At the PBEsol on r2SCAN geometries level, a substitutional W impurity ($\mathrm{W_{Ti}}$) in titanium (P6$_{3}$/mmc) (remark: not checked against measurements) shows a solution energy (against bulk W) of 0.74 eV.

According to r2SCAN on r2SCAN+rVV10 geometries, an O atom (in ClMoO2; bonded to Mo, and to Ru of the surface; one of 2 alike) of reacted MoO2Cl2 (split into ClMoO2 (on O and Ru) and Cl (on Ru)) on Ru(0001) with a quarter monolayer of atomic oxygen adsorbed at hcp hollows in a (2×2) arrangement (adsorbate coverage of 0.99 per nm²) (remark: other products may be lower) has a Bader charge of O (ground state) of -0.90 e, a Bader charge of O (with the core hole, counting its charge) of -0.65 e, an adsorbate's gain of Bader electrons with the core hole (which overstates the charge transfer) of 0.81 and a range of the initial-state O 1s shifts over the like atoms (highest less lowest) of 0.31 eV.

At the r²SCAN level, Al on Ga's site next to interstitial O in InGaZnO4 (P2/m) (Ga and Zn ordered in rows, charge +2, C1 symmetry, local vibrational mode: the highest of 5) shows a share of the mode's kinetic energy (on the defect's O) of 0.59, a share of the mode's kinetic energy (on an O 1.44 Å from the defect's O) of 0.28 and a share of the mode's kinetic energy (on an O 1.48 Å from the defect's O) of 0.11.

At the rev-vdW-DF2 level, CHCHO adsorbed on Ir(111) (remark: this method missed its lab check) shows a formation energy (against CH4(g), H2O(g) and H2(g)) of 1.96 eV.

At the optB88-vdW//rev-vdW-DF2 level, the reaction MoOCl* → MoCl* + O* on Mo/N-terminated β-Mo2N(001) (remark: this method puts whole depositions too far uphill) shows a reaction energy (each species adsorbed separately) of 1.24 eV.

At the r2SCAN with HSE06 band edges level, Si replacing O ($\mathrm{Si_{O}}$) in bixbyite dysprosium(III) oxide (remark: the host's gap may be too narrow; 4f levels left out) shows a transition level above valence band (0/-2) of 4.80 eV and a transition level below conduction band (0/-2) of 0.65 eV.

According to r²SCAN, an O atom (bonded to 3 Ga; 2.45 Å from the defect) at interstitial H (charge +1; as a hydroxyl; nearest metals Ga at 2.4 Å, Ga at 2.7 Å, In at 2.7 Å, Zn at 2.8 Å and Ga at 2.9 Å) in amorphous In-Ga-Zn oxide (In:Ga:Zn = 2:3:1) (remark: not checked against measurements; a learned potential made the glass; without the cell's charged background, about 0.2 eV higher per unit of positive charge; with the core hole its sign may differ) has an initial-state O 1s binding-energy shift (relative to its element's mean in the defect-free film) of -0.56 eV and an initial-state O 1s binding-energy shift (relative to the same atom without the defect) of 0.16 eV.

At the RPBE//rev-vdW-DF2 level, SiH$_{2}$F adsorbed on the (111) facet of CoSi$_{2}$ with Si as the terminating layer (remark: the same calculation in rev-vdW-DF2 missed its lab check) shows a formation energy (against HF(g), SiH4(g) and H2(g)) of -1.43 eV.

At the r²SCAN level, an O atom (neighbours Ga at 2.00 Å (which has 5 O), In at 2.09 Å (5 O), In at 2.16 Å (6 O), In at 2.44 Å (7 O)) in amorphous indium gallium oxide with an atomic In:Ga ratio of 2:1 (defect-free, melt-quenched sample 2) (remark: not checked against measurements; a learned potential made the glass) shows an initial-state O 1s binding-energy shift (relative to its element's mean in the defect-free film) of -0.43 eV.

At the r2SCAN+rVV10 level, a short-circuited WN(0001)/HfO$_{2}$(111)/WN(0001) capacitor with a polar Pca2_1 film and N-terminated electrodes (6 cation layers thick, NiAs-type WN strained to match the film, single domain with abrupt interfaces, polarization relative to cubic fluorite, layers numbered along the polarization direction) (remark: not checked against measurements; the electrode is strained by up to 5.0%; an electrode reconstructed) shows an out-of-plane polar cation-anion offset in cation plane 1 of 0.18 Å, an out-of-plane polar cation-anion offset in cation plane 2 of 0.19 Å, an out-of-plane polar cation-anion offset in cation plane 3 of 0.19 Å, an out-of-plane polar cation-anion offset in cation plane 4 of 0.20 Å, an out-of-plane polar cation-anion offset in cation plane 5 of 0.20 Å and an out-of-plane polar cation-anion offset in cation plane 6 of 0.28 Å.

According to rev-vdW-DF2, Ti5O9 (P-1) (remark: not checked against measurements; its phonons are doubtful; open d shells are described poorly without a U) has a harmonic enthalpy of formation at 298 K (from solid Ti and O2 gas at 1 bar) of -3.164 eV/atom.

At the a collision-limit estimate on ωB97M-V//PBE0-D3(BJ) level, the gas-phase reaction Ta(CF3)F4 → TaF4 + CF3 (remark: not checked against measurements) shows a log10 of an upper bound on the high-pressure rate constant in s⁻¹ (200 °C) of -9.6, a log10 of an upper bound on the high-pressure rate constant in s⁻¹ (300 °C) of -4.6 and a log10 of an upper bound on the high-pressure rate constant in s⁻¹ (400 °C) of -1.2.